Computed values

With r2SCAN meta-GGA, we obtain for Be on B's site in zinc-blende BP in F-43m (charge -1) an off-centre shift of beryllium relative to the lattice site of 0.00 Å.

With r²SCAN+rVV10, we obtain for wurtzite Al0.67Sc0.33N with 12.5% Gd on the cation sublattice (cell and ions relaxed to zero stress, one Al26Sc16Gd6N48 SQS cell, single ferroelectric domain) (remark: not checked against measurements) a stiffness tensor element c11 of 259 GPa, a stiffness tensor element c12 of 146 GPa, a stiffness tensor element c13 of 128 GPa, a stiffness tensor element c33 of 192 GPa and a stiffness tensor element c44 of 93 GPa.

Calculations on Cl on N's site in Ta3N5 in Cmcm (on the 8f site with 3 Ta neighbours at a mean 2.01 Å) with r²SCAN with HSE06 band edges (remark: a further charge may be stable) yield a most positive stable charge state of 2 e and a q_min (lowest stable charge state) of 0.00 e.

With r²SCAN+rVV10//rev-vdW-DF2, we obtain for CCHCH2CH(O)CHC(a) → CCHCH(O)CH2CC(a) + H(a) on the W(110) facet (remark: the same calculation in rev-vdW-DF2 missed its lab check) an intrinsic activation energy of the surface step, from the adsorbed reactant of 0.48 eV.

With r²SCAN+rVV10, we obtain for the etch step (*O)2Si(OH)2 + HF(g) → (*O)2SiF(OH) + H2O(g) (HF replacing OH) on α-quartz SiO2(0001) with 9.7 OH per nm², all in geminal Si(OH)2 pairs (surface unit cell of 1.44 nm²) a ZPE(TS) − ZPE(adsorbed state) of -0.05 eV, a zero-point energy correction to the transition-state energy, relative to the separated reactants of 0.03 eV, a ΔZPE_ads (before reaction) of 0.08 eV and a reaction ZPE change, ΔZPE_rxn (separated products minus separated reactants) of 0.00 eV.

Calculations on the reaction Ga-O + H2O → Ga-OH + H-O of one molecule with one Ga-O bond in Ga2O3 glass (attack at the Ga of one GaO4 unit, 1.79 Å bond picked for low final-state energy, leaving O shared by 2 Ga with a bridging angle of 103°) with r²SCAN+rVV10 (remark: a learned potential made the glass; the attacked bond doesn't fully break) yield a theoretical gamma-point energy gap of the simulation cell at the TS geometry of 2.48 eV and a theoretical Γ-point band gap of the product supercell of 2.44 eV.

Calculations on gaseous NiBr (name: nickel monobromide) with CCSD(T)//ωB97X-D3(BJ) (remark: not checked against measurements) yield a vertical IE of 9.09 eV and a vertical first electron affinity of 1.35 eV.

Calculations on an O atom (bonded to 2 In and 1 Ga; 2.41 Å from the defect) at an O vacancy holding one H (charge +1; as H on metal; the missing O was bonded to 3 In; nearest metals In at 2.0 Å, In at 2.1 Å, In at 2.5 Å, Ga at 3.2 Å and In at 3.5 Å) in amorphous In-Ga-O with In:Ga = 1:1 with HSE06 on r²SCAN geometries (remark: such values missed their lab check; a learned potential made the glass) yield a ¹⁷O QCC (C_Q) of 6.34 MHz.

With optB88-vdW//r²SCAN+rVV10, we obtain for the reaction HfCp(NMe2)3 → Hf(C5H5)(NMe2)2* + NMe2* (HfCp(NMe2)3 = (cyclopentadienyl)tris(dimethylamido)hafnium) at a full inhibitor layer of pivalic acid (bound by tBuCOOH → C5H9O2* + ½ H2; 3.8 per nm²), less one molecule per cell, on clean ruthenium (0001) surface (1.57 nm² surface unit cell) (remark: not checked against measurements; the inhibitors move aside, over an unknown barrier) a ΔE_TS (vs. separated reactants) of 1.08 eV, a surface reaction barrier starting from the adsorbed state of 2.03 eV, an increase in TS energy caused by the inhibitor, relative to the uninhibited surface, each at its best site of 2.78 eV and a reaction energy with the products still adsorbed, referenced to the separated reactants of 0.30 eV.

With detailed balance with unit sticking on optB88-vdW//rev-vdW-DF2, we obtain for SiH3I/NbSi2(10-12) (Si-terminated) (remark: the same calculation in rev-vdW-DF2 missed its lab check on binding energies; some starts fell apart, so it may be short-lived) a base-10 logarithm of the desorption rate constant in s⁻¹ at 200 °C of 10.6, a base-10 logarithm of the desorption rate constant in s⁻¹ at 300 °C of 11.3 and a base-10 logarithm of the desorption rate constant in s⁻¹ at 400 °C of 11.9.

With optB88-vdW//rev-vdW-DF2, we obtain for adsorbed SiH2OH on the Ru/Si-terminated (110) surface of CsCl-type RuSi (remark: the same calculation in rev-vdW-DF2 missed its lab check) a formation energy relative to H2O(g), SiH4(g) and H2(g) of -2.06 eV.

With LDA on r²SCAN+rVV10 geometries, we obtain for an unsupported GaN(100) film (NaCl structure, Fm-3m, 9 cation layers) (before adsorption) (remark: not checked against measurements) a surface energy γ (mean of both faces) of 1.25 J/m^2, an energy difference ΔE relative to the bulk P63mc wurtzite polymorph of 1027.0 meV per cation, an energy of the crystal that it was cut from relative to the bulk wurtzite (P63mc) phase of 872.5 meV per cation and a magnitude of the vacuum-level offset between the two faces of 0.00 eV.

Calculations on a freestanding (110)-oriented Hf0.5Zr0.5O2 thin film 10 cation layers thick, cut from the ferroelectric orthorhombic Pca2_1 phase (polar c axis, layer-by-layer Hf/Zr ordering, no adsorbates) with r²SCAN+rVV10 (remark: not checked against measurements) yield a ratio of mid-film to bulk polar displacement along the bulk polar direction of 100 %, an abs. IP polar displacement, cations vs. anions, film center of 0.290 Å and an out-of-plane polar displacement of cations relative to anions at the film centre (magnitude) of 0.000 Å.

Calculations on a free-standing (10-10) film of 6 cation layers cut from wurtzite (P63mc) AlN (2×1 cell, with 3 H2O taken up on each face per 31 Å² cell) with PBEsol on r²SCAN+rVV10 geometries (remark: not checked against measurements; some molecules are loosely bound and turn easily; sensitive to the arrangement of H) yield a magnitude of the vacuum-level offset between the two faces of 0.00 eV.

With HSE06 hybrid DFT, we obtain for a Ti vacancy in a stack of monoclinic HfO2(010) between TiN(001) electrodes (located in the electrode at a distance of 4.2 Å from interface #1, CN = 6 (N), areal concentration 9.4×10¹³ cm⁻²) (remark: one site in one model; a hybrid's energy for a metal is a doubtful reference; not checked against measurements) a formation energy at the electrode's Fermi level (against hcp Ti) of 3.30 eV.

Calculations on atomic O adsorbed on hydroxylated tetragonal SrTiO3(001), SrO-ended, with 3.3 OH that bridge two Sr and 3.3 lattice OH per nm² (coverage 0.83 per nm²) with ωB97M-V//r²SCAN+rVV10 (remark: not checked against measurements; the real surface's reconstruction is left out; the surface is metastable, as it has a lower form; a bond of the surface opens) yield an E_ad (negative values indicate attraction to the surface) of -2.46 eV and an energy of adsorption from half an isolated O2 molecule of 0.21 eV.